First-principles data

We ran r2SCAN on Ti3Ta3Sn2 [R32, No. 155] and found that its magnitude of CQ(Ta) is 862 MHz, its highest NQR transition frequency for Ta is 183 MHz, its principal component of the electric field gradient at the tin site is 0.35 ×10²¹ V/m² and its ηQ(Sn) is 0.00.
We ran HSE06 on Rb2PdTe2 [Immm, No. 71] and found that its calculated smallest direct band-gap energy Eg,dir is 2.05 eV, its calculated band gap with SOC is 0.97 eV and its calculated lowest direct bandgap including spin-orbit interaction is 1.96 eV.
When HfNiCu4 [F-43m] is calculated with r2SCAN, the real dielectric function ε1(633 nm) is -2.5 and the ε2 at 633 nm is 35.
When Y2MoO6 [I41/acd] is calculated with r2SCAN, the effective hole mass parallel to the ab plane is 1.3 m_e.
When Nb3SeI3Cl4 [P3m1, No. 156] is calculated with r2SCAN+rVV10, the volume is 27 A^3/atom.
We ran HSE06 on V4O5(AsO4)2 [P1] and found that its calculated smallest direct band-gap energy Eg,dir is 2.83 eV.
We ran r2SCAN on Cu8GaAl2 [C2/m] and found that its principal component of the electric field gradient at the gallium site is -1.15 ×10²¹ V/m², its ηQ(Ga) is 0.46, its magnitude of CQ(Ga) is 4.77 MHz, its highest NQR transition frequency for Ga is 2.47 MHz, its principal component of the electric field gradient at the aluminum site is 0.30 ×10²¹ V/m² and its ηQ(Al) is 0.60.
When BaCuAuP [P4/nmm, No. 129] is calculated with r2SCAN, the mean net atomic charge of Ba from Bader analysis is 1.30 e, the mean net atomic charge of Cu from Bader analysis is 0.25 e, the mean net atomic charge of Au from Bader analysis is -0.43 e and the mean net atomic charge of P from Bader analysis is -1.11 e.
We ran r2SCAN on Ba2GdBiO6 [C2/m, No. 12] and found that its distance to the convex hull is 0.0 meV atom⁻¹, its cohesive energy Ec is 5.37 eV atom⁻¹, its density ρ is 7.57 g cm⁻³ and its DFT+SOC formation energy is -2.585 eV atom⁻¹.
When Au5GaBi [P4/mmm, No. 123] is calculated with r2SCAN, the mean imaginary part of the interband dielectric function from 800 to 2500 nm is 54.
When Ni5Rh2Cu2 [C2/m, No. 12] is calculated with r2SCAN, the DOS at the Fermi level is 0.83 per eV per atom.
We ran r2SCAN on ScPdCu4 [F-43m] (remark: metallic, and in good metals electrons carry most of the heat) and found that its B/G is 2.75, its longitudinal elastic wave velocity (vl) is 5.12 km/s, its sound velocity vT (shear mode) is 2.53 km/s, its average speed of sound is 2.85 km/s, its Debye characteristic temperature is 357 K and its minimum lattice thermal conductivity is 1.0 W/(m·K).